DFT results

compound & symmetry & system & theory & remark & formation enthalpy [eV] \\
\hline
HfFePd6 & P4/mmm & neutral Pd-on-Hf antisite, 32-atom cell, from the pure elements & r2SCAN meta-GGA & - & 3.5 \\
HfSeH$_2$ & #160 & v$_{\mathrm{H}}^{×}$ (site 2 of 2), 32-atom supercell, elemental reference states & N12 & doubtful: it includes the strain energy of another functional's geometry & 0.3 \\
TiTa$_2$Nb$_3$C$_3$ & #146 & v$_{\mathrm{Ta}}^{×}$ (site 2 of 2), 36-atom supercell, elemental reference states & PET-MAD-S 1.6 (machine-learned potential) & - & 4.8 \\
ScZnGaAl & #47 & Sc$_{\mathrm{Al}}^{×}$, 32-atom supercell, elemental reference states & SG4 & - & 0.6 \\
Hf$_4$ZnInN$_2$ & #187 & v$_{\mathrm{Hf}}^{×}$ (site 2 of 2), 32-atom supercell, elemental reference states & MACE-MPA-0 (machine-learned potential) & - & 2.6 \\
ZnO & #160 & H$_{\mathrm{i}}^{×}$, 32-site supercell, μ_O at the O-rich limit & DFT (PBEsol) & - & 1.1 \\
Sb$_{10}$Se$_3$ & #166 & v$_{\mathrm{Sb}}^{×}$ (site 2 of 5), 52-site supercell, μ_Sb at the Sb-rich limit & PET-OMat-S (machine-learned potential) & doubtful: it includes the strain energy of another functional's geometry & 1.0 \\
YAuBi2 & C2/m & neutral Bi vacancy (12-fold site), 32-atom cell, from the pure elements & DFT (PBEsol) & - & 0.7 \\